Calculated properties

β-sodium thioantimonate
functional: PBEsol
Voigt–Reuss–Hill shear modulus: 6.47 GPa
aggregate Young's modulus Y (VRH): 17.86 GPa
elastic stiffness coefficient c11: 46.41 GPa
elastic stiffness coefficient c12: 14.45 GPa
elastic stiffness coefficient c44: 3.15 GPa

PtAu3 (Pm-3m), on the lattice of Ru3Pt
functional: PET-OMAD-S (machine-learned potential)
Voigt–Reuss–Hill shear modulus: 92.41 GPa
aggregate Young's modulus Y (VRH): 260.7 GPa
elastic stiffness coefficient c11: 548.0 GPa
elastic stiffness coefficient c12: 454.6 GPa
elastic stiffness coefficient c44: 145.6 GPa
Poisson's ratio (Voigt–Reuss–Hill average): 0.411

PdCr3N (Pm-3m)
functional: PET-OMat-S (machine-learned potential)
Voigt–Reuss–Hill shear modulus: 99.39 GPa
aggregate Young's modulus Y (VRH): 244.5 GPa
elastic stiffness coefficient c11: 339.7 GPa
elastic stiffness coefficient c12: 56.63 GPa
elastic stiffness coefficient c44: 78.21 GPa
Poisson's ratio (Voigt–Reuss–Hill average): 0.230

ordered AlP0.6Sb0.4 (R3m)
functional: PET-OMat-S (machine-learned potential)
Voigt–Reuss–Hill shear modulus: 34.26 GPa
aggregate Young's modulus Y (VRH): 87.06 GPa
elastic stiffness coefficient c11: 110.5 GPa
elastic stiffness coefficient c12: 36.91 GPa
elastic stiffness coefficient c13: 36.21 GPa
elastic stiffness coefficient c33: 131.5 GPa

Cd2SeSO8 (Pm)
functional: SevenNet-0 (machine-learned potential)
Voigt–Reuss–Hill shear modulus: 20.10 GPa
aggregate Young's modulus Y (VRH): 53.50 GPa
Poisson's ratio (Voigt–Reuss–Hill average): 0.331
longitudinal wave velocity of the polycrystalline aggregate: 4.127 km s⁻¹
isotropic aggregate VS: 2.074 km s⁻¹
Debye temperature from elastic constants: 289.1 K

W4HfC5 (R-3m)
functional: PET-OMat-S (machine-learned potential)
Voigt–Reuss–Hill shear modulus: 145.6 GPa
aggregate Young's modulus Y (VRH): 378.2 GPa
elastic stiffness coefficient c11: 464.6 GPa
elastic stiffness coefficient c12: 214.6 GPa
elastic stiffness coefficient c13: 243.0 GPa
elastic stiffness coefficient c33: 485.5 GPa

gallium arsenide (P63/mmc)
functional: PET-OMAD-S (machine-learned potential)
Voigt–Reuss–Hill shear modulus: 11.48 GPa
aggregate Young's modulus Y (VRH): 32.79 GPa
energy relative to zinc blende: 287.6 meV per atom
measured: GaAs (F-43m): shear modulus = 48.7 GPa, Young's modulus = 116 GPa

InS (P63/mmc)
functional: PET-OMAD-S+D3(BJ) (machine-learned potential)
Voigt–Reuss–Hill shear modulus: 18.76 GPa
aggregate Young's modulus Y (VRH): 48.14 GPa
elastic stiffness coefficient c11: 80.90 GPa
elastic stiffness coefficient c12: 24.03 GPa
elastic stiffness coefficient c13: 17.42 GPa
elastic stiffness coefficient c33: 58.31 GPa

Ga2In2NAs3 (R3m)
functional: PET-OMat-S (machine-learned potential)
Voigt–Reuss–Hill shear modulus: 32.47 GPa
aggregate Young's modulus Y (VRH): 83.05 GPa
elastic stiffness coefficient c11: 108.6 GPa
elastic stiffness coefficient c12: 38.18 GPa
elastic stiffness coefficient c13: 35.51 GPa
elastic stiffness coefficient c33: 128.7 GPa

Co3In2Te2 (R-3m)
functional: PET-OMat-S (machine-learned potential)
Voigt–Reuss–Hill shear modulus: 39.81 GPa
aggregate Young's modulus Y (VRH): 100.6 GPa
elastic stiffness coefficient c11: 127.9 GPa
elastic stiffness coefficient c12: 51.79 GPa
elastic stiffness coefficient c13: 44.56 GPa
elastic stiffness coefficient c33: 105.7 GPa

layered hexagonal scandium nitride, started as wurtzite
functional: PBE
Voigt–Reuss–Hill shear modulus: 70.15 GPa
aggregate Young's modulus Y (VRH): 183.8 GPa
energy relative to the rock-salt phase: 100.8 meV per atom
Poisson's ratio (Voigt–Reuss–Hill average): 0.310

AlGa2AuP4 (Pm)
functional: PET-OMat-S (machine-learned potential)
Voigt–Reuss–Hill shear modulus: 27.08 GPa
aggregate Young's modulus Y (VRH): 72.69 GPa
Poisson's ratio (Voigt–Reuss–Hill average): 0.342
longitudinal wave velocity of the polycrystalline aggregate: 4.854 km s⁻¹
isotropic aggregate VS: 2.377 km s⁻¹
Debye temperature from elastic constants: 287.6 K